When the aqueous equilibrium [Hg(H2O)6]²⁺ + NH3 ⇌ [Hg(NH3)(H2O)5]²⁺ + H2O is calculated with PBE0-D3(BJ)/SMD//B3LYP-D4 with 12 explicit outer waters (remark: the same calculation in ωB97M-V/SMD missed its lab check; the method's mean absolute error on like measurements is 2.2 log units), the log K for binding at 25 °C is 10.5. When the reaction [Co(H2O)6]²⁺ + C2H3O2⁻ ⇌ [Co(C2H3O2)(H2O)5]⁺ + H2O in aqueous solution (ligand, in any protonation state: acetate) is calculated with LC-ωPBE-D3(BJ)/SMD//B3LYP-D4 with no outer waters (remark: the same calculation in ωB97M-V/SMD missed its lab check; the method's mean absolute error on like measurements is 8.8 log units), the log K for binding at 25 °C is 7.3. When the aqueous equilibrium [Bi(H2O)8]³⁺ + C6H4O2²⁻ ⇌ [Bi(C6H4O2)(H2O)3]⁺ + 5 H2O (ligand, in any protonation state: catecholate) is calculated with ωB97M-V/SMD//B3LYP-D4 with 12 explicit outer waters (remark: this method missed its lab check; the method's mean absolute error on like measurements is 1.8 log units), the log K for binding at 25 °C is 22.4 and the standard Gibbs free energy of reaction at 25 °C is -127.7 kJ/mol. We ran r²SCAN-D4/SMD//B3LYP-D4 with 12 explicit outer waters on aqueous ligand substitution ([Fe(CN)3(H2O)3] + CN⁻ = [Fe(CN)4(H2O)2]⁻ + H2O) (ligand, in any protonation state: cyanide) (remark: the same calculation in ωB97M-V/SMD missed its lab check; the method's mean absolute error on like measurements is 1.9 log units) and found that its log K for binding at 25 °C is 9.8. When the ligand exchange [Co(H2O)6]²⁺ + C3H6NO2⁻ ⇄ [Co(C3H6NO2)(H2O)4]⁺ + 2 H2O in aqueous medium (ligand, in any protonation state: L-alaninate) is calculated with ωB97M-V/C-PCM//B3LYP-D4 with no outer waters (remark: the same calculation in ωB97M-V/SMD missed its lab check), the log K for binding at 25 °C is 17.4. When [Zn(H2O)6]²⁺ + C2H4N4 ⇌ [Zn(C2H4N4)(H2O)5]²⁺ + H2O in water (ligand, in any protonation state: 3-amino-1,2,4-triazole) is calculated with ωB97M-V/SMD//B3LYP-D4 with 12 explicit outer waters plus a DLPNO-CCSD(T) correction found without them (remark: the same calculation in ωB97M-V/SMD missed its lab check; the method's mean absolute error on like measurements is 2.3 log units), the log K for binding at 25 °C is 4.1. We ran r²SCAN-D4/SMD//B3LYP-D4 with 12 explicit outer waters on [Ni(H2O)6]²⁺ + NH2OH ⇌ [Ni(NH2OH)(H2O)5]²⁺ + H2O in water (ligand, in any protonation state: hydroxylamine) (remark: the same calculation in ωB97M-V/SMD missed its lab check; the method's mean absolute error on like measurements is 1.9 log units) and found that its log K for binding at 25 °C is 3.8. We ran PBE0-D3(BJ)/SMD//B3LYP-D4 with 12 explicit outer waters on the reaction [Ni(H2O)6]²⁺ + C7H5N2⁻ ⇌ [Ni(C7H5N2)(H2O)5]⁺ + H2O in aqueous solution (ligand, in any protonation state: benzimidazole) (remark: the same calculation in ωB97M-V/SMD missed its lab check; the method's mean absolute error on like measurements is 2.2 log units) and found that its log K for binding at 25 °C is 9.6. When the reaction [Zn(H2O)6]²⁺ + NO3⁻ ⇌ [Zn(NO3)(H2O)5]⁺ + H2O in aqueous solution (ligand, in any protonation state: nitrate) is calculated with r²SCAN-D4/SMD//B3LYP-D4 with no outer waters (remark: the same calculation in ωB97M-V/SMD missed its lab check; the method's mean absolute error on like measurements is 8.8 log units), the log K for binding at 25 °C is 0.9. When the aqueous equilibrium [Sn(H2O)5]²⁺ + C5H7O2⁻ ⇌ [Sn(C5H7O2)(H2O)2]⁺ + 3 H2O (ligand, in any protonation state: acetylacetonate) is calculated with DLPNO-CCSD(T)/CBS//B3LYP-D4 plus ωB97M-V/SMD solvation with no outer waters (remark: the same calculation in ωB97M-V/SMD missed its lab check; the method's mean absolute error on like measurements is 9.5 log units), the log K for binding at 25 °C is 23.1. We ran PBE0-D3(BJ)/SMD//B3LYP-D4 with no outer waters on the reaction [In(H2O)6]³⁺ + C4H5NO4²⁻ ⇌ [In(C4H5NO4)(H2O)3]⁺ + 3 H2O in aqueous solution (ligand, in any protonation state: L-aspartate) (remark: the same calculation in ωB97M-V/SMD missed its lab check; the method's mean absolute error on like measurements is 8.8 log units) and found that its log K for binding at 25 °C is 29.3. When the displacement of one H2O from aqueous [Al(H2O)6]³⁺ by C2H6O7P2²⁻ to form [Al(C2H6O7P2)(H2O)5]⁺ (ligand, in any protonation state: 1-hydroxyethane-1,1-diphosphonate) is calculated with LC-ωPBE-D3(BJ)/SMD//B3LYP-D4 with no outer waters (remark: the same calculation in ωB97M-V/SMD missed its lab check; the method's mean absolute error on like measurements is 8.8 log units), the log K for binding at 25 °C is 22.3.